Task: estimate the r2SCAN result for Sc3NbO in Pm-3m.
Answer: Sc 3d PDOS at EF (states/eV/Sc atom) 0.67, Nb 4d PDOS at EF (states/eV/Nb atom) 1.68 and O 2p PDOS at EF (states/eV/O atom) 0.029